Calculated properties

* amorphous In-Ga-Zn oxide (In:Ga:Zn = 2:1:2), O atom (bonded to 1 In, 1 Ga and 1 Zn; 3.26 Å from the defect) at an O vacancy (charge 0; the missing O was bonded to 1 In, 1 Ga and 2 Zn; nearest metals Zn at 1.5 Å, Ga at 1.7 Å, In at 1.9 Å, Zn at 2.6 Å and Zn at 3.6 Å): DFT (r2SCAN) (remark: not checked against measurements; a learned potential made the glass; with the core hole its sign may differ) O 1s binding energy shift in the initial-state approximation, relative to the O mean in the pristine film -0.04 eV, initial-state O 1s core-level shift (CLS) from the same atom's binding energy in the pristine structure -0.06 eV
* In-Ga-Zn oxide (amorphous, 2:1:1 metal atomic ratio), O atom (bonded to 3 In and 1 Ga; 2.43 Å from the defect) at an O vacancy (charge +2; the missing O was bonded to 2 In, 1 Ga and 1 Zn; nearest metals Zn at 2.2 Å, Ga at 2.4 Å, In at 2.4 Å, In at 2.6 Å and Zn at 3.5 Å): LAK on r2SCAN geometries (remark: such values missed their lab check; a learned potential made the glass) ¹⁷O QCC (C_Q) 4.12 MHz
* 4H-SiC, diffusion of C-site N via C vacancies, path: the lowest for long-range travel within one plane, charge +2: hybrid DFT (HSE06) (remark: the pair may not be bound; not checked against measurements) diffusion energy barrier 4.40 eV
* gas-phase reaction MnEt(CO)5 → Mn(CO)5 + Et: a collision-limit estimate on PBE0-D3(BJ) (remark: not checked against measurements) log10 k∞ (s⁻¹), upper bound, 200 °C 2.1, log10 k∞ (s⁻¹), upper bound, 300 °C 5.2, log10 k∞ (s⁻¹), upper bound, 400 °C 7.4
* SrF₂ (111), reaction Sr* + F* + H2(g) → SrH* + HF(g) at a top Sr atom (originally bonded to 7 F), A = 1.29 nm² per surface cell: r2SCAN+rVV10 (remark: not checked against measurements) ligand uptake energy (negative = exothermic) 2.52 eV
* unsupported 6-cation-layer Hf₀.₅Zr₀.₅O₂ (010) slab cleaved from the antipolar Pbca phase, orientation given for a 10.0 Å × 5.2 Å × 5.1 Å cell, alternating hafnium and zirconium planes, biaxial strain ε = +1.5%, bare surfaces: r2SCAN+rVV10 (remark: not checked against measurements) average bond length d_avg in cation layer 1 counted from the side where the vacuum level is higher 2.055 Å, average bond length d_avg in cation layer 2 counted from the side where the vacuum level is higher 2.146 Å, average bond length d_avg in cation layer 3 counted from the side where the vacuum level is higher 2.152 Å, average bond length d_avg in cation layer 4 counted from the side where the vacuum level is higher 2.152 Å, average bond length d_avg in cation layer 5 counted from the side where the vacuum level is higher 2.142 Å, average bond length d_avg in cation layer 6 counted from the side where the vacuum level is higher 2.063 Å
* reaction Rh(Cp)* → Rh(cyclo[CCHCHCHCH])* + H* on Rh(211): RPBE//rev-vdW-DF2 activation barrier relative to the adsorbed reactant 1.06 eV
* glassy Zr₂Al₂O₇, reaction Al-O + NH3 → Al-NH2 + H-O of one molecule with one Al-O bond, attack on Al with 5 O ligands, at one bond of length 1.85 Å selected for a low TS, leaving O attached to 1 Al and 3 Zr at 91°, 101° and 110° relative to the bond: rev-vdW-DF2 on r2SCAN+rVV10 geometries (remark: the same calculation in r2SCAN+rVV10 missed its lab check on reaction energies; a learned potential made the glass; other bonds change too; the search is unsure in glasses with a metal; the attacked bond doesn't fully break) energy of the product minus that of the free molecule plus the empty glass 0.91 eV
* bare, unpassivated (100) MgO, surface O atom (bonded to 4 Mg, and to Ti of the adsorbate; 0.4 Å above the adsorbate-free surface's top heavy atom) beside intact adsorbed Ti(NMe2)4, adsorbate coverage of 0.71 per nm²: PBEsol ΔSCF on r2SCAN+rVV10 geometries (remark: its lab check passed, but had no case like this) O 1s binding energy (referenced to the vacuum level of the adsorbate-free surface, calibrated to one measured line) 534.01 eV, XPS chemical shift of O 1s from the substrate component -0.03 eV
* RuO4 adsorbed on Ru(0001) precovered with 5.9 O per nm², 1.02 nm² cell: rev-vdW-DF2 (remark: this method missed its lab check on clean surfaces; a bond is so stretched that an adsorbate may be little more than its pieces; an adsorbed state may be short-lived; a ligand has nearly left the adsorbed molecule; it may split as it lands) ΔΔE_ads vs. clean surface (positive = weaker binding) 1.24 eV
* (10-10) surface of β-Si₃N₄ with NH₂ and NH coverages of 4.5 and 4.5 nm⁻²: HSE06 ΔSCF on r2SCAN+rVV10 geometries (remark: its lab check passed, but had no case like this) interior Si 2p3/2 XPS peak position (ca. 4 Å deep) on a vacuum-referenced binding-energy scale calibrated with one measured line 105.59 eV, interior N 1s XPS peak position (ca. 4 Å deep) on a vacuum-referenced binding-energy scale calibrated with one measured line 401.40 eV
* elementary step CNH* → CN* + H* at the Co/Si-terminated (110) surface of CoSi₂: harmonic transition-state theory on RPBE//rev-vdW-DF2 200 °C forward rate constant, log10(k/s⁻¹) 3.4, 300 °C forward rate constant, log10(k/s⁻¹) 4.9, 400 °C forward rate constant, log10(k/s⁻¹) 6.0, log10 kb (s⁻¹ per site, unit coverages) at 300 °C 9.5